Computed values

SiCl4 adsorbed on α-quartz SiO2(10-10) with 7.6 vicinal silanols per nm², coverage 0.76 per nm², intact / RPBE-D3//r²SCAN+rVV10 (remark: the same calculation in r2SCAN+rVV10 missed its lab check) / adsorption energy (negative if bound) -0.32 eV
a-InGaZnO₄ obtained at a quenching rate of 270 K ps⁻¹, 24 Zn atoms, defect-free, quenched sample 2 / HSE06 on r²SCAN geometries (remark: such values missed their lab check; a learned potential made the glass) / mean size of the quadrupole coupling C_Q of ⁶⁷Zn (over all) 26.9 MHz / mean size of the quadrupole coupling C_Q of ⁶⁷Zn (over the 19 bonded to 4 O) 25.0 MHz / mean size of the quadrupole coupling C_Q of ⁶⁷Zn (over the 3 bonded to 5 O) 22.6 MHz
bare Mo(110), reaction [C4H9O3P]H* + Ru(EtCp)2 → [C4H9O3P]Ru(EtCp)* + EtCpH (Ru(EtCp)2 = bis(ethylcyclopentadienyl)ruthenium) at a full inhibitor layer of butylphosphonic acid (bound by BuPO3H2 → PC4H10O3* + ½ H2; 5.9 per nm²), less one molecule per cell,, 1.54 nm² cell, gas at 10 Pa / transition-state theory on r²SCAN+rVV10 (remark: not checked against measurements; from a constrained structure, not a true saddle; the final products' energy is unknown; the reference layer relaxed to a lower form; with estimated vibrations) / log10 of the net rate per site in s⁻¹, ignoring competing reactions (150 °C) -73.5 / log10 of the net rate per site in s⁻¹, ignoring competing reactions (250 °C) -59.7 / log10 of the net rate per site in s⁻¹, ignoring competing reactions (350 °C) -50.4
SiC (space group P63mc), S on C's site at the C core of the basal 90° Shockley partial, 4H polytype, Burgers vector 1/3⟨1-100⟩, line along ⟨11-20⟩, glide plane (0001), core structure: glide set, with the double-period reconstruction, one defect per 12.3 Å of line / r2SCAN meta-GGA (remark: this method missed its lab check in Si; the clean core has a lower form, which was corrected for) / binding energy to the dislocation (positive if they attract, Fermi level at mid-gap, charge +1 at the core and +2 in the bulk) 1.61 eV / binding energy to the dislocation (positive if they attract, charge +2) 0.95 eV / binding energy to the dislocation (positive if they attract, charge +1) 2.41 eV / binding energy to the dislocation (positive if they attract, charge 0) 3.27 eV
HI adsorbate on the clean (110) surface of tungsten, coverage 0.88 per nm², intact / RPBE (remark: the same calculation in r2SCAN+rVV10 missed its lab check; at best metastable, as a reacted form is lower in r2SCAN+rVV10) / adsorption energy (negative if bound) -0.30 eV
Ru(0001)-p(2×2)-O (θ = 1/4, hcp sites), surface Ru atom (bonded to 2 H and 9 Ru, and to Si of the adsorbate; 1.1 Å below the adsorbate-free surface's top heavy atom) beside reacted SiH3(NiPr2) (split into C6H14NSi (on O and Ru) and 3 × H (on Ru)), coverage 0.99 per nm² / r²SCAN ΔSCF on r²SCAN+rVV10 geometries (remark: its lab check passed, but had no case like this; other products may be lower) / core-level Ru 3d5/2 binding energy (from the Fermi level, calibrated to one measured line) 279.72 eV / core-level Ru 3d5/2 binding-energy shift (relative to the substrate's own line) -0.28 eV / initial-state part of the Ru 3d5/2 shift (relative to the substrate's own line) -0.29 eV / final-state (screening) part of the Ru 3d5/2 shift (relative to the substrate's own line) 0.01 eV
free-standing (011) slab of polar orthorhombic (Pca21) HfO₂ with 4 cation layers, polar axis c, with 3 H2O taken up on each face and 1 × (H⁺ taken off on the positive face and H⁺ added on the negative face) per 37 Å² cell / HSE06 on r²SCAN+rVV10 geometries (remark: this method missed its lab check; some molecules are loosely bound and turn easily; sensitive to the arrangement of H; the k-mesh can miss a band edge) / ionisation energy (from the bulk band edge, polarization's positive face) 7.40 eV / ionisation energy (from the bulk band edge, polarization's negative face) 7.49 eV
vacant O site near the boundary between non-crystalline HfO₂ and non-crystalline InGa₃Zn₂O₈, 6.3 Å into the amorphous InGa3Zn2O8 from interface 2, at a site bonded to 3 Ga + 1 Zn / r2SCAN meta-GGA (remark: one site in one model; shallow levels aren't counted; a nearby site is lower; a lower state of another sort isn't counted; a lower structure may be missing) / stable charge with the Fermi level at the VBM of amorphous InGa3Zn2O8 2 e / stable charge with the Fermi level at the CBM of amorphous InGa3Zn2O8 0.00 e
clean Cu(111), Si atom (in Cl3Si; bonded to 3 Cl, and to Cu of the surface) of reacted SiCl4 (split into Cl3Si (on Cu) and Cl (on Cu)), coverage 1.14 per nm² / r²SCAN ΔSCF on r²SCAN+rVV10 geometries (remark: not checked against measurements; other products may be lower) / core-level Si 2p3/2 binding-energy shift (relative to Si bonded to 4 Cl in gaseous SiCl4, after adding the adsorbate-free surface's work function) -3.88 eV / initial-state part of the Si 2p3/2 shift (relative to Si bonded to 4 Cl in gaseous SiCl4, after adding the adsorbate-free surface's work function) -1.05 eV / final-state (screening) part of the Si 2p3/2 shift (relative to Si bonded to 4 Cl in gaseous SiCl4, after adding the adsorbate-free surface's work function) -2.83 eV
cubic GaN (space group F-43m), phosphorus replacing nitrogen at the intrinsic stacking fault on the (111) plane, charge 0 / r2SCAN meta-GGA (remark: not checked against measurements) / segregation energy (on the site nearest the fault plane, negative if bound) 0.087 eV / segregation energy (on the lowest site near the fault, negative if bound) -0.007 eV / change in the fault energy per 1% of sites (estimated for a dilute random solution) 2.4 mJ/m²
SF6 adsorbed on Si(100)-(2×1), with one OH and one H on each dimer, and every OH on the same side of the row, coverage 0.85 per nm², intact / r²SCAN+rVV10 (remark: at best metastable, as a reacted form is lower in r2SCAN+rVV10) / net Bader charge on the adsorbate -0.03 e / vacuum level shift on adsorption 0.00 eV
fcc Au Σ9[1-10](771)/(-5-57) ATGB / PBEsol+SOC + Landauer transport (remark: the same calculation in r2SCAN missed its lab check; a lower structure may exist; may depend on the cell's size) / specific resistance 0.403 fΩ m² / mean electron reflection probability (incident from the (771) grain) 28.1 % / mean electron reflection probability (incident from the (-5-57) grain) 23.9 % / Landauer conductance per area 0.6455 ×10¹⁵ S/m²
monoclinic ZrO₂ of space group P21/c doped with La (6.25% of cation sites) and Gd (6.25% of cation sites), compensated by vacancies on 3.12% of O sites, stress-free, one quasi-random Zr28La2Gd2O62 cell / HSE06 hybrid DFT (remark: not checked against measurements; 4f levels left out) / calculated band gap (counting any defect levels) 5.3 eV
bare Ge(100) slab with p(2×2) buckled dimer rows, etch step CCl4(g) → CCl3 (on 1 Ge) + Cl (on 1 Ge) (CCl4 breaking its C-Cl bond), 1.28 nm² cell / r²SCAN+rVV10 (remark: not checked against measurements) / adsorption energy before reaction (negative if bound) -0.46 eV / reaction energy (from the separated reactants to the product) -2.91 eV
gaseous Rh(thd)(CO)⁺, doublet, cation of: carbonyl(2,2,6,6-tetramethyl-3,5-heptanedionato)rhodium / ωB97X-D3(BJ) / Rh-O distance (center to ligand) 1.932 Å / Rh-C distance (center to ligand) 1.991 Å / smallest C-Rh-O angle 88 degrees / largest C-Rh-O angle 177 degrees / O-Rh-O angle 95 degrees
β-Si₃N₄, H interstitial defect neighboring a Si-on-N antisite defect (Hᵢ–Si_N), charge -1, spin 1/2, on the N site with 3 Si at a mean 1.74 Å, about C1 symmetry, nucleus: Si with 4 N at 1.71 to 1.74 Å, 4.75 Å from the atom with the most spin / PBEsol on HSE06 geometries (remark: this charge is never the stable one; the isotropic part lacks core polarization) / isotropic ²⁹Si hyperfine coupling a -26.2 MHz / axial ²⁹Si hyperfine coupling b (A∥ = a + 2b) -1.28 MHz